Calculated properties

Task: estimate the r2SCAN result for a substitutional Al impurity at the Sn site (AlSn) (site 1 of 3) in intermetallic La2Pd3ZnSn4 (C222) (1 in 12).
Answer: energy of substitution -0.3 eV

Task: estimate the r2SCAN result for Li substituting for Si in Lu2SiO5 (P21/c) (1 in 4).
Answer: energy of substitution 9.4 eV

Q: What does LDA give for a substitutional Cr impurity at the W site (CrW) in intermetallic WPd3Cu2 (P4/mmm) (1 in 4) (remark: doubtful: it includes the strain energy of another functional's geometry)?
A: The energy of substitution is 0.6 eV.

Q: What does MACE-MPA-0 (machine-learned potential) give for a substitutional Si impurity at the Sb site (SiSb) in cesium tin antimonide CsSnSb (P63mc) (1 in 8)?
A: The energy of substitution is 1.2 eV.

Q: What does PET-OMAD-S (machine-learned potential) give for a substitutional Bi impurity at the Se site (BiSe) (next to 6 Pb) in magnesium lead selenide MgPb2Se3 (P-3m1) (1 in 12)?
A: The energy of substitution is 2.0 eV.

Q: What does HSE06 give for a substitutional Mo impurity at the Sc site (MoSc) (15-fold site) in scandium silicide Sc5Si3 (P63/mcm) (1 in 20)?
A: The energy of substitution is 1.6 eV.

Q: What does PBEsol give for Mo substituting for Nb (next to 2 C and 4 N) in TiNb3C2N2 (I4/mmm) (1 in 12)?
A: The energy of substitution is 1.7 eV.

Q: What does vdW-DF-cx give for Lu substituting for Y in CaYIr4 (F-43m) (1 in 4) (remark: doubtful: it includes the strain energy of another functional's geometry)?
A: The energy of substitution is 0.1 eV.

Q: What does HSE06 give for a substitutional Sc impurity at the Hf site (ScHf) in intermetallic HfNiCuIn (F-43m) (1 in 8) (remark: doubtful: it includes the strain energy of another functional's geometry)?
A: The energy of substitution is -0.3 eV.

Q: What does vdW-DF2 give for Li substituting for Zn (site 1 of 3) in MgZnSSe (Cm) (1 in 9) (remark: doubtful: it includes the strain energy of another functional's geometry)?
A: The energy of substitution is -0.1 eV.

Task: estimate the r2SCAN result for a substitutional Si impurity at the Ga site (SiGa) (site 3 of 3) in intermetallic Y2PdCu3Ga4 (C222) (1 in 12).
Answer: energy of substitution -0.5 eV

Q: What does PBEsol give for a substitutional Fe impurity at the Co site (FeCo) in intermetallic NbIr2Co (P4/mmm) (1 in 8) (remark: doubtful: the cells may be in different spin or electronic states, so their differences needn't come from the stated change)?
A: The energy of substitution is 0.2 eV.

Task: estimate the BEEF-vdW result for a substitutional Al impurity at the Sn site (AlSn) in titanium tin telluride TiSnTe4 (I-4) (1 in 5) (remark: doubtful: it includes the strain energy of another functional's geometry).
Answer: energy of substitution -0.2 eV

Q: What does PBEsol give for a substitutional Sb impurity at the Si site (SbSi) (site 1 of 3) in cobalt molybdenum silicide Co2MoSi3 (R3m) (1 in 12)?
A: The energy of substitution is 1.8 eV.

Task: estimate the rev-vdW-DF2 result for Hg substituting for In in InGa2AlP4 (Pm) (1 in 4) (remark: doubtful: it includes the strain energy of another functional's geometry).
Answer: energy of substitution 1.5 eV

Task: estimate the OFR2 result for a substitutional Pt impurity at the Pd site (PtPd) in intermetallic Ca2Pd2Cu (C2/m) (1 in 12) (remark: doubtful: it includes the strain energy of another functional's geometry).
Answer: energy of substitution -0.6 eV